We ran DFT-PBEsol on θ-CuGa2 and found that its DOS within ~0.4 eV of E_F is 0.260 states/eV per atom. Experimentally, GeO2 (P42/mnm) has a = 4.403, c = 2.866 Å (rutile) and a density of 6.229 g/cm³ (tetragonal). When rutile GeO2 (P42/mnm, tetragonal) is calculated with DFT-PBE, the a-axis length is 4.486 Å, the c is 2.908 Å, the ρ_calc is 5.938 g/cm3, the ⟨d_NN⟩ is 1.901 Å and the average distance between Ge and its 6 nearest neighbours is 1.916 Å.